r²SCAN gives Nb6PtGa [I4/mmm] an intraband plasma frequency of 3.73 eV, a √⟨v_F²⟩ of 3.34 ×10⁵ m/s, an interconnect figure of merit ρλ of 12.8 ×10⁻¹⁶ Ω m², a smallest principal plasma frequency of 3.48 eV, a max. plasma freq. of 3.86 eV and a product of bulk resistivity and mean free path (ρ0λ) along the optimal axis of 12.0 ×10⁻¹⁶ Ω m².
r²SCAN+U+rVV10 gives MnF5 (manganese fluoride) [P2_1] an E_VBM − E_VBM(opposite spin) of 0.55 eV and an opposite-spin conduction band edge above the CBM of 2.19 eV.
r²SCAN+rVV10 gives C10H10Cl2HgN6O2 [P-1] an elastic tensor component C24 of -1.3 GPa, an elastic tensor component C25 of 0.1 GPa, an elastic tensor component C26 of -6.4 GPa, an elastic tensor component C34 of 3.3 GPa, an elastic tensor component C35 of 1.9 GPa and an elastic tensor component C36 of -7.7 GPa.
r²SCAN+rVV10 gives Cs2RbUSe4 (cesium rubidium uranium selenide) [P2/m] a m*h,b of 0.97 m_e, a hole eff. mass (15° from c) of 0.99 m_e and an effective mass of holes at 15° to the bc-plane normal of 1.7 m_e.
r²SCAN+rVV10 gives Cs6Au2H3Cl [C2/m] a number of electrons in occupied 3p states per Cl atom of 5.8 and an occupied Cl 3p band center relative to the valence band maximum of -3.81 eV.
r²SCAN shifted to the HSE06 gap predicts that LaAgCu2F8 [I-4] has an ordinary-ray index of refraction at a wavelength of 589 nm of 1.66 and an index of refraction for c-polarized light (589 nm) of 1.58.
r²SCAN gives Ag4AuZn4 intermetallic [I4/mmm] (remark: metallic, and in good metals electrons carry most of the heat) a K/G of 5.08, a P-wave velocity VP of 3.64 km s⁻¹, a transverse wave speed cT of 1.44 km s⁻¹, a Debye-averaged speed of sound of 1.63 km s⁻¹, a Debye temperature of 194 K and a minimum phonon thermal conductivity of 0.58 W/m-K.
r²SCAN gives La2CuZn16 [R3m] a NN Zn–Zn separation of 2.56 Å, a dNN(Cu–Zn) of 2.57 Å, a dNN(La–Cu) of 3.15 Å and a dNN(La–Zn) of 3.18 Å.
r²SCAN+U predicts that LiNiF4 (lithium nickel fluoride) [C2/m] has a net magnetization of 0.00 μB/atom.
r²SCAN+U predicts that Fe2SnCl6 (iron tin chloride) [C2/m] has a cell volume per atom of 24.4 Å3/atom.
r²SCAN+rVV10 shifted to the HSE06 gap gives Rb2Tm2ZrS6 [C2/m] (remark: 4f levels left out) an absorption threshold for vertical transitions at α = 1 μm⁻¹ of 3.41 eV, a theoretical E_onset − Eg of 0.64 eV, an absorption threshold for vertical transitions at α = 10 μm⁻¹ of 3.57 eV, a direct absorption coefficient at 589 nm of 0.00 per μm and a photovoltaic efficiency limit of a 0.5 μm film from direct optical transitions of 1.4 %.
r²SCAN predicts that Mg3Pd4Ga2 intermetallic [P-3m1] (remark: metallic, and in good metals electrons carry most of the heat) has a K/G of 4.29, a P-wave velocity VP of 4.40 km s⁻¹, a transverse wave speed cT of 1.86 km s⁻¹, a Debye-averaged speed of sound of 2.10 km s⁻¹, a Debye temperature of 251 K and a minimum phonon thermal conductivity of 0.73 W/m-K.
r²SCAN+U predicts that LiMo4O6(PO4)4 [P-1] has a formation energy per atom of -2.19 eV atom⁻¹.
r²SCAN+rVV10 gives NiPt5Se12 [C2/m] a dNN(Ni–Se) of 2.41 Å and a dNN(Pt–Se) of 2.50 Å.
r²SCAN+rVV10 predicts that YbBr2 (ytterbium bromide) [Pbca] has a hydrostatic pressure coefficient of the energy gap of 102 meV/GPa, a theoretical slope of Eg versus the natural logarithm of volume of -3.31 eV, a theoretical dE_g^dir/d ln V of -3.28 eV and a bulk modulus (K) of 32.5 GPa.
r²SCAN predicts that BaPdPtGa5 intermetallic [Imm2] has an optical absorption per unit volume of a small spherical particle in water between 400 and 700 nm of 19 μm²/μm³ and an optical absorption per unit volume of a small spherical particle in water between 700 and 1350 nm of 3.9 μm²/μm³.
r²SCAN gives Sc4Ni2CuZn intermetallic [R-3m] a number of electrons in occupied 3d states per Zn atom of 9.9 and a centroid of the occupied Zn 3d PDOS (EF = 0) of -7.38 eV.
r²SCAN gives K4NpF10 (potassium neptunium fluoride) [I4/m] a theoretical band gap of 0.00 eV.
r²SCAN+U gives Na3Cr3GeO8 [R-3m] a θCW of -135 K.
r²SCAN predicts that Ag2AlBO4 [I-4] has an elastic shear modulus of 46.4 GPa, a tensile modulus of 127 GPa, a Poisson's ratio of 0.37, a D_calc of 6.07 g cm⁻³, a bulk modulus (K) of 158 GPa and a universal anisotropy index A^U of 0.42.
r²SCAN predicts that Sr2ScHO3 [P4/nmm] has a mean atoms-in-molecules (AIM) charge on Sr of 1.57 e, a mean atoms-in-molecules (AIM) charge on Sc of 2.00 e, a mean atoms-in-molecules (AIM) charge on O of -1.46 e and a mean atoms-in-molecules (AIM) charge on H of -0.77 e.
r²SCAN+rVV10 gives AgGe2TeSe2 [Cmc2_1] a D_calc of 5.67 g cm⁻³.
r²SCAN predicts that BaAg2Ga intermetallic [R-3m] has a number of electrons in occupied 4p states per Ga atom of 3.0 and a centroid of the occupied Ga 4p PDOS (EF = 0) of -2.07 eV.
r²SCAN predicts that Ti5AgZn6 intermetallic [Immm] (remark: metallic, and in good metals electrons carry most of the heat) has a K/G of 2.27, a P-wave velocity VP of 5.18 km s⁻¹, a transverse wave speed cT of 2.73 km s⁻¹, a Debye-averaged speed of sound of 3.05 km s⁻¹, a Debye temperature of 365 K and a minimum phonon thermal conductivity of 0.96 W/m-K.